DFT results

| crystal | symmetry | system | method | remark | result |
|---|---|---|---|---|---|
| Co(0001), with a full layer of H in fcc hollows | - | band of the in-plane vibration of H bonded to three Co (the 3rd highest in wavenumber of 4 such; one mode per cell), supercell cross-section 0.8 nm² | GGA-PBEsol | not checked against measurements | surface-normal component of the infrared intensity per cell 0.0 km/mol |
| aqueous etching reaction in which HF acts with HCl to split the Si–N bond of Si(NH2)2F-NHSiH3 (a model cluster for Si3N4) | - | reactants plus 3 explicit H2O, preformed etchant complex conc. 1 M, associative mechanism | ωB97M-V/C-PCM//B3LYP-D4 | this method missed its lab check; probably overstates the barrier, as another protonated group would leave first; ωB97M-V's Si-N barriers are far below those from measured etch rates | activation free energy at 25 °C (largest rise from the reactants or any earlier minimum) 26.9 kJ/mol; log10 of the per-bond transition state theory rate in s⁻¹ at 25 °C with 1 M preformed etchant complex 8.1 |
| a-Si3N4 with 4.3 NH2/nm² and 4.3 NH/nm² | - | reaction [C5H7O2]* + Ru(tmm)(CO)3 → [C5H7O2]Ru(tmm)(CO)2* + CO (Ru(tmm)(CO)3 = tricarbonyl(trimethylenemethane)ruthenium) at a full inhibitor layer of acetylacetone (enol) (bound by Hacac + NH2* → C5H7O2* + NH3; 3.4 per nm²), less one molecule per cell,, simulation cell cross-section 1.16 nm² | r²SCAN+rVV10 | an unconfirmed saddle; one patch of a glass that a learned potential made; the slab has a lower form | Bader charge on the reacting O atom in the transition state -1.18 e; Bader charge on the reacting Ru atom in the transition state 0.89 e; Bader charge on the reacting C atom in the transition state 1.15 e |
| bare (0001) face of ruthenium | - | reaction RuO4 → RuO3* + O* at a full inhibitor layer of hexanethiol (bound by HexSH → C6H13S* + ½ H2; 5.7 per nm²), less one molecule per cell,, simulation cell cross-section 1.57 nm² | r²SCAN+rVV10 | not checked against measurements | final-state energy with products adsorbed, relative to reactants at infinite separation -4.53 eV |
| the gas-phase dissociation SiCpMe2 → SiMe2 + Cp | - | - | CCSD(T)//ωB97X-D3(BJ) | not checked against measurements | BDE(0 K) 2.02 eV |
| a-InGaO (In:Ga = 1:1) | - | Ga atom (with a share of the trapped electrons; neighbours O at 1.87, 1.87 and 1.96 Å; nearest metal Ga at 2.50 Å; 1.51 Å from the defect) at an O vacancy (charge 0; the missing O was bonded to 3 Ga; nearest metals Ga at 1.5 Å, Ga at 1.7 Å, Ga at 2.5 Å, In at 3.0 Å and Ga at 3.3 Å) | HSE06 on r²SCAN geometries | such values missed their lab check; a learned potential made the glass; the sign means little, as η is near 1 | C_Q (e²qQ/h) of ⁷¹Ga -20.0 MHz; asymmetry parameter η of the electric field gradient tensor 0.88 |
| bare m-ZrO2(-111) with adsorbed Si2H6 | - | intact molecule, surface coverage 0.75 nm^-2 | r²SCAN+rVV10 | at best metastable, as a reacted form is lower in r2SCAN+rVV10; some Bader basins are ill defined | Bader net charge on the adsorbed molecule or its fragments 0.18 e |
| (321) twin boundary in rutile SnO2 | - | - | HSE | not checked against measurements | grain boundary energy 1.315 J m-2 |
| gas-phase dipolar dissociation e⁻ + BCl(OH2) → BCl⁻ + H2O⁺ + e⁻ | - | - | B2GP-PLYP-D3(BJ)//ωB97X-D3(BJ) | not checked against measurements | 0 K thermochemical threshold energy 12.66 eV |
| bare Cu2O(111) | - | ordered monolayer of the carboxylic acid C13H10O2 (R-COOH → RCOO* + H*, R = biphenyl-4-yl, H* on a surface anion) | rev-vdW-DF2 | not checked against measurements; a non-stoichiometric surface may be more stable; a small difference, which magnifies errors; at one density or more, not every molecule is bonded to the surface; at one density or more, protons moved, so the layer isn't quite the equation's product; at one density or more, includes a rearrangement of the surface | energy change per molecule added on taking the packing density from 3.23 to 4.84 per nm² (negative if energy is released) -1.5 eV |
| bond scission in a free SnO(OH)2 molecule to form SnO(OH) and OH | - | - | r²SCAN-D4//ωB97X-D3(BJ) | not checked against measurements | BDE(0 K) 2.86 eV |
| phosphosilicate glass with one P to eight Si (modelled as Si32P4O74) | - | one CH4 molecule, at one cell's lowest site, centred 2.77 Å from the nearest atom of the undisturbed glass, closest contact H to O 2.48 Å | r²SCAN on r²SCAN+rVV10 geometries | not checked against measurements; the glass is a bond-switching model | insertion energy (from the gas phase, negative when bound) 0.17 eV |
| the gas-phase reaction GaF2(OH) → GaF2 + OH | - | - | a collision-limit estimate on PBE0-D3(BJ) | not checked against measurements | log10(k∞,max/s⁻¹) at 200 °C -26.3; log10(k∞,max/s⁻¹) at 300 °C -18.6; log10(k∞,max/s⁻¹) at 400 °C -13.2 |
| wurtzite CdS | P63mc | interstitial Co | r²SCAN+rVV10 | - | Bader charge of the Co atom in charge state +2 0.88 e; Bader charge of the Co atom in charge state +1 0.56 e |
| isolated slab with 6 metal-atom layers built from bulk ferroelectric Pca21 Hf0.5Zr0.5O2 in the (001) orientation | - | polar axis c, Hf and Zr in alternate planes, at +1.5% biaxial strain, with 1 × (OH⁻ added on the positive face and H⁺ added on the negative face) per 27 Å² cell | r²SCAN on r²SCAN+rVV10 geometries | not checked against measurements | surface energy σ (mean of both faces, relative to the equally strained crystal and free H2O at 0 K) 1.26 J m-2; energy relative to the bulk monoclinic (P21/c) phase without strain and free H2O at 0 K 427.9 meV per cation; energy of the corresponding bulk at the same strain with respect to unstrained monoclinic (P21/c) bulk 70.0 meV per cation |
| gaseous HfPh(OMe)3 | - | name: trimethoxo(phenyl)hafnium | r²SCAN-D4//ωB97X-D3(BJ) | not checked against measurements | first vertical ionization energy 8.19 eV; first adiabatic ionization energy (cation relaxes to a rearranged structure) 7.63 eV |
| amorphous In-Ga-Zn oxide (In:Ga:Zn = 1:3:2) | - | O atom (neighbours Ga at 1.86 Å (which has 3 O), Zn at 2.00 Å (4 O), Zn at 2.10 Å (5 O), In at 2.19 Å (5 O); 2.54 Å from the defect) at an O vacancy (charge +1; the missing O was bonded to 2 Ga and 1 Zn; nearest metals Ga at 1.8 Å, Ga at 1.8 Å, Zn at 2.1 Å, Ga at 2.9 Å and Zn at 3.5 Å) | HSE06 on r²SCAN geometries | a learned potential made the glass; this form is never the stable one in HSE06 | s-orbital spin population in the atom's PAW sphere 0.004 electrons; p contribution to the atom's net spin in its projector augmented-wave (PAW) sphere 0.073 electrons |
| gas-phase ion-pair formation e⁻ + CMe → C⁻ + CH3⁺ + e⁻ | - | - | CCSD(T)//ωB97X-D3(BJ) | not checked against measurements | 0 K thermochemical threshold energy 12.18 eV |
| half-monolayer (2×1) phase of O in triply coordinated sites on Mo(110) | - | surface Mo atom (bonded to 2 O and 10 Mo, and to N of the adsorbate; 1.0 Å below the adsorbate-free surface's top heavy atom) beside intact adsorbed NO, adsorbed at a surface density of 0.89 × 10¹⁴ per cm² | r²SCAN on r²SCAN+rVV10 geometries | a bond of the surface opens | Bader charge on Mo in the ground state 0.98 e; Q_Bader of Mo (final state, incl. core-hole charge) 0.51 e |
| CdTe | F-43m, No. 216 | four-layer hexagonal inclusion on (111), both interfaces combined | HSE06 on r²SCAN geometries | not checked against measurements | planar fault energy 18.6 mJ/m² |
| abstraction reaction SiH2I2 + H → SiH2I + HI in the gas phase | - | - | r²SCAN-D4//ωB97X-D3(BJ) | - | enthalpy change from reactants to products at 298 K -3.3 kJ/mol |
| α-quartz SiO2 | - | complex formed by Al replacing Si and N replacing O, charge +1, spin 1/2, about C1 symmetry, nucleus: N with 1 O at 1.34 Å, 1 Si at 1.82 Å and 1 Al at 1.92 Å, part of the defect and with the most spin | HSE | the sign means little, as η is near 1 | ¹⁴N NQCC -5.26 MHz; ηQ 0.96 |
| bixbyite In2O3 | Ia-3 | Zn on In's site, charge 0, spin 1/2, on the In site with 6 O at a mean 2.19 Å, about C2 symmetry, nucleus: O with 4 In at 2.18 to 2.26 Å, 2.92 Å from the atom with the most spin, mean of 2 alike | PBEsol on HSE06 geometries | a lower, rearranged state exists | ¹⁷O Fermi contact term -0.93 MHz; ¹⁷O anisotropic hfi parameter (A∥ − a)/2 -5.65 MHz; ¹⁷O quadrupolar coupling constant CQ 1.94 MHz; net spin within the atom's Voronoi cell 0.034 electrons |
| ZrO2 doped with 12.5% Mo (cation-site basis) in the polar orthorhombic Pca2_1 phase, with 6.25% cation vacancies (cation-site basis) as charge compensation | - | zero stress, single Zr26Mo4O64 SQS, single domain, axis 1 ∥ long axis, axis 3 ∥ P (fluorite reference) | GGA-PBEsol | not checked against measurements | piezoelectric coefficient e31 -2.60 C/m²; piezoelectric coefficient e32 -2.40 C/m²; piezoelectric coefficient e15 -0.39 C/m²; piezoelectric coefficient e24 0.70 C/m² |
| gas-phase reaction Sn(SiMe3)Cl3 → SnCl3 + SiMe3 | - | - | a collision-limit estimate on CCSD(T)//PBE0-D3(BJ) | not checked against measurements | log10(k∞,max/s⁻¹) at 200 °C -14.8; log10(k∞,max/s⁻¹) at 300 °C -8.9; log10(k∞,max/s⁻¹) at 400 °C -4.7 |
| substitutional Ag on the Mo site at the (112)[1-10] symmetric tilt grain boundary of C11b MoSi2 | - | solute coverage 1.22 atoms/nm² | PBEsol + Landauer transport | the same calculation in r2SCAN missed its lab check on pure metals' clean boundaries; may not be converged; sensitive to the cell, as the crystal has few channels | additional specific resistance due to the solute -3.8 fΩ m²; specific resistance 9.92 fΩ m²; 1 − T̄ (T̄ = mean electron transmission probability) 58.9 %; specific Landauer conductance (per unit area) 0.05934 ×10¹⁵ S/m² |
| pseudomorphic Pt on bare WC(0001), ending in W | - | - | r²SCAN+rVV10 | - | epitaxial strain vs. relaxed fcc (111) of the film material (tension > 0) 4.7 % |
| Al2Cu | I4/mcm, No. 140 | In diffusing by the vacancy mechanism, occupying the Al lattice site, associated with a missing Al atom | RPBE on r²SCAN geometries | not checked against measurements | vacancy–solute binding energy, positive for attraction 0.37 eV |
| a-In–Ga–Zn–O with cation ratio In:Ga:Zn = 4:2:3 | - | O atom (bonded to 2 In and 2 Zn; 2.72 Å from the defect) at interstitial H (charge -1; as a hydroxyl; nearest metals Zn at 2.3 Å, Zn at 2.3 Å, Zn at 2.5 Å, In at 2.7 Å and In at 3.1 Å) | LAK on r²SCAN geometries | such values missed their lab check; a learned potential made the glass; it may ionize in a larger cell; metals trap two of the electrons, and in HSE06 such forms are almost never as stable as charge +1; the sign means little, as η is near 1 | NQCC C_Q for ¹⁷O 2.10 MHz |
| initially bare Al(111), after adsorbing 10.9 Cl per nm² | - | reaction 1/2 Cl2(g) → Cl(surface), 0.83 nm² cell | rev-vdW-DF2//r²SCAN+rVV10 | r2SCAN+rVV10 missed its lab check; a rebuilt layer, which a real surface needn't reach | mean reaction energy between zero coverage and this coverage -2.20 eV; avg. reaction energy, initial coverage 7.3 nm⁻², final coverage as stated -2.18 eV |
| homogeneous gas-phase protolytic reaction between SiH2I2 and CH3OH producing SiHI2OCH3 and H2 | - | - | ωB97X-D3(BJ) | - | length of the first reactant's silicon–hydrogen bond undergoing reaction 1.48 angstrom; Mayer bond order of the reacting Si-H bond in the first reactant 0.94; q(Si) (Hirshfeld, reactant 1) 0.24 e; reacting H-O bond distance in reactant 2 0.96 angstrom; Mayer bond index for the H-O bond that reacts in the second reactant 0.98 |
| the gas-phase dissociation TiCl4(NH3) → TiCl3(NH3) + Cl | - | - | r²SCAN-D4//ωB97X-D3(BJ) | not checked against measurements | BDE(0 K) 3.64 eV |